Computed values

- NpGaK₂Cl₆ (R3): r²SCAN+U heat of formation -2.00 eV/atom
- InNb₂Ti₃ (P4/mmm): r²SCAN nearest-neighbour bond length d(Ti–Nb) 2.80 angstrom, nearest-neighbour bond length d(Ti–In) 2.97 angstrom
- Hf (P63/mmc): r²SCAN elastic stiffness constant C11 192 GPa, elastic stiffness constant C12 89.5 GPa, elastic stiffness constant C13 57.1 GPa, elastic stiffness constant C33 203 GPa, elastic stiffness constant C44 51.3 GPa
- Sc2Rh5B2P (P4/mbm): r²SCAN absorption cross section per unit volume of a small sphere in water from 400 to 700 nm 12 μm²/μm³, absorption cross section per unit volume of a small sphere in water from 700 to 1350 nm 5.0 μm²/μm³
- Sr8MgAg2 (C2/m): r²SCAN mean Sr Bader volume 33.2 Å³, mean Mg Bader volume 82.9 Å³, mean Ag Bader volume 62.7 Å³
- Ga₂V₄C (Fd3̄m): r²SCAN occupation n_3d per V atom 3.9, centroid of the occupied V 3d PDOS (EF = 0) -1.98 eV, occupation n_4s per Ga atom 1.1, centroid of the occupied Ga 4s PDOS (EF = 0) -7.26 eV, occupation n_4p per Ga atom 2.5, centroid of the occupied Ga 4p PDOS (EF = 0) -3.24 eV
- WNbTe₄ (Cm): r²SCAN+rVV10 Nb 4d projected DOS at the Fermi level (states/eV per Nb atom) 0.62, W 5d projected DOS at the Fermi level (states/eV per W atom) 0.57, Te 5s projected DOS at the Fermi level (states/eV per Te atom) 0.012, Te 5p projected DOS at the Fermi level (states/eV per Te atom) 0.25
- NpCsTe₂ (P6₃/mmc): r²SCAN+rVV10 magnetic polarization J 0.28 T